Simulation summary

Within HSE06, Li3RhO4 (#65) (+2% biaxial strain in the (010) plane) is found to have a longest Li bond length in the first coordination shell of 2.272 angstrom and an εzz (z normal to the (010) plane) of -1.570 %.